First-principles data

- 4H-silicon carbide, point defect V_C, 4H polytype, charge +1, spin 1/2, on the quasi-cubic site of C, about Cs symmetry, nucleus: C with 4 Si at 1.85 to 1.90 Å, 1.85 Å from the atom with the most spin, mean of 2 alike: HSE06 hybrid DFT isotropic ¹³C hyperfine coupling a 22.4 MHz, axial ¹³C hyperfine coupling b (A∥ = a + 2b) 3.21 MHz, net spin on the atom (in its Voronoi cell) 0.034 electrons, net s spin on the atom (in its PAW sphere) 0.004 electrons, net p spin on the atom (in its PAW sphere) 0.015 electrons